β-ZrF$_{4}$(100) with one added ZrF$_{4}$ unit, reaction Zr(OH)* + 3 F* → ZrF3(OH)(g) at the added Zr atom (originally bonded to 6 F), 1.54 nm² supercell by rev-vdW-DF2//r2SCAN+rVV10 (remark: not checked against measurements) -> desorption energy of the etch product 1.49 eV
α-AlF3(01-12) at its sixfold site, reaction Al(OH)3* → Al vacancy + Al(OH)3(g) at a top Al atom (originally bonded to 6 F), 1.92 nm² cell by rev-vdW-DF2//r2SCAN+rVV10 (remark: not checked against measurements; a state may be metastable) -> desorption energy of the etch product 5.94 eV
hexacoordinate site on the (01$\bar{1}$2) face of GaF$_{3}$, reaction Ga(acac)3* → Ga vacancy + Ga(acac)3(g) at a top Ga atom (originally bonded to 6 F), 2.01 nm² supercell by HSE06-D3(BJ)//r2SCAN+rVV10 (remark: not checked against measurements; a state may be metastable) -> desorption energy of the etch product 3.25 eV
β-Ga$_{2}$O$_{3}$(010) slab with a fluorinated surface holding 11.6 F per nm², reaction Ga(acnac)3* → Ga vacancy + Ga(acnac)3(g) (acnac = 4-iminopent-2-en-2-olate) at a top Ga atom (originally bonded to 3 F and 2 O), 1.37 nm² supercell by r2SCAN+rVV10 (remark: not checked against measurements; a state may be metastable; the surface is metastable, as it has a lower form) -> desorption energy of the etch product 6.13 eV
(001)-oriented SnF$_{4}$ surface, reaction Sn(tfac)2* + 2 F* → Sn vacancy + SnF2(tfac)2(g) (tfac = trifluoroacetylacetonate) at a top Sn atom (originally bonded to 6 F), 1.65 nm² supercell by r2SCAN+rVV10 (remark: not checked against measurements) -> desorption energy of the etch product 3.81 eV
fluorinated m-HfO$_{2}$($\bar{1}$11), F areal density 18.3 × 10¹⁴ cm⁻², reaction HfH* + 3 F* → Hf vacancy + HfHF3(g) at a top Hf atom (originally bonded to 6 F; already out on the surface, 6.3 Å from its lattice site), reconstructed surface, 1.31 nm² cell by rev-vdW-DF2//r2SCAN+rVV10 (remark: not checked against measurements; the surface has many rebuilt forms, and lower ones may exist; the surface is metastable, as it has a lower form) -> desorption energy of the etch product 1.77 eV
clean (0001) face of hexagonal-phase La$_{2}$O$_{3}$, reaction LaCl3(NH3)2* + 3 H* (on O) → La vacancy holding 3 H + LaCl3(NH3)2(g) at a top La atom (originally bonded to 6 O), 1.20 nm² supercell by rev-vdW-DF2//r2SCAN+rVV10 (remark: not checked against measurements; a state may be metastable) -> desorption energy of the etch product 3.51 eV
NiCl$_{2}$(10$\bar{1}$4) with a single extra NiCl$_{2}$ formula unit, reaction Ni(THF)2* + 2 Cl* → NiCl2(THF)2(g) at the added Ni atom (originally bonded to 4 Cl), 1.44 nm² supercell by r2SCAN+rVV10 (remark: not checked against measurements) -> desorption energy of the etch product 2.13 eV
hexacoordinate site on the (100) face of ScF$_{3}$, reaction Sc(TMEDA)* + 3 F* → Sc vacancy + ScF3(TMEDA)(g) (TMEDA = tetramethylethylenediamine) at a top Sc atom (originally bonded to 6 F), 1.62 nm² supercell by r2SCAN+rVV10 (remark: not checked against measurements; includes a rearrangement of the surface; the vacancy's form may be peculiar to r2SCAN+rVV10) -> desorption energy of the etch product 4.80 eV
CuCl2(001), reaction Cu(NH2)2* → Cu vacancy + Cu(NH2)2(g) at a top Cu atom (originally bonded to 4 Cl), 1.67 nm² cell by RPBE//r2SCAN+rVV10 (remark: not checked against measurements; a lower magnetic state may exist; another spin state is close in energy; its electronic state is in doubt) -> desorption energy of the etch product 1.83 eV
(100)-oriented HfF$_{4}$ surface, reaction Hf(NH2)2* + 2 F* → Hf vacancy + HfF2(NH2)2(g) at a top Hf atom (originally bonded to 6 F), 1.52 nm² supercell by ωB97M-V//r2SCAN+rVV10 (remark: not checked against measurements) -> desorption energy of the etch product 4.44 eV
α-PdCl$_{2}$(110) surface, reaction Pd(hfac)* + Cl* → Pd vacancy + PdCl(hfac)(g) at a top Pd atom (originally bonded to 4 Cl), 1.55 nm² supercell by RPBE//r2SCAN+rVV10 (remark: not checked against measurements) -> desorption energy of the etch product 1.10 eV